Crystal	Symmetry	System	Method	Remark	Result
Y2AsSb	-	(11-20) film, about 8 Å thick (on the ordered crystal's own axes), with La for the outermost Y	mBEEF	-	WF 3.0 eV
Nb$_{2}$W$_{6}$Mo$_{3}$	C2/m	-	HSE06	doubtful: it includes the strain energy of another functional's geometry	E$_{f}$ 0.0 eV per atom
(100) MoPtNi$_{2}$ surface	I4/mmm	3.7 Å thick film	HSE06	doubtful: it includes the strain energy of another functional's geometry	E$_{surf}$ 2.6 J/m2
(100) Rb$_{2}$GeClBr$_{3}$ surface	Immm	7.8 Å thick film	PBEsol+D3(BJ)	-	conduction band minimum below the vacuum level 3.0 eV